Crystal & System & Method & Remark & IAO-derived net atomic charge q(N) in the ground state [e] \\
\hline
pseudomorphic Al0.25Ga0.75N on GaN(0001) & N atom (bonded to 3 Ga at 1.87 to 2.00 Å and 1 Al at 1.94 Å; 3.2 Å from the defect's centre; 1.0 Å into the Al0.25Ga0.75N from the interface at the Ga face (0001) of GaN) at an N vacancy (charge +3; 1.6 Å into the GaN from the interface at the Ga face (0001) of GaN) in a stack & DFT-HSE06 & one small model of the interface; the alloy is an ordered stand-in & -0.89 \\